Computed values

## NaBeAs (space group P4/nmm)
r2SCAN+rVV10 results
magnetization M: 0.0 μB/atom